Computed values

At the HSE level, a Ge-on-Si substitution in alpha-quartz silicon dioxide (charge -1, spin 1/2, about C1 symmetry, nucleus: O with 1 Si at 1.59 Å and 1 Ge at 1.88 Å, 1.88 Å from the atom with the most spin, mean of 2 alike) (remark: a lower, rearranged state exists) shows an isotropic ¹⁷O hyperfine coupling a of -136 MHz, an axial ¹⁷O hyperfine coupling b (A∥ = a + 2b) of -31.5 MHz, a net spin on the atom (in its Voronoi cell) of 0.192 electrons, a net s spin on the atom (in its PAW sphere) of 0.016 electrons and a net p spin on the atom (in its PAW sphere) of 0.151 electrons.